* a bilayer of boron phosphide on MoSSe (S-Mo-Se from the bottom) with its upper layer shifted 7/12 of the cell's long diagonal from AbA Ac stacking, sites lettered from the bottom, anions in capitals, strained to a common lattice, AbA Ba is at 1/3: r2SCAN+rVV10 (remark: not checked against measurements) relative stacking energy (reference: AbA Ba) -14.10 meV per unit cell, van der Waals gap (distance between facing atomic planes) 3.532 Å, dipole potential step (upper vacuum relative to lower vacuum) 895.7 mV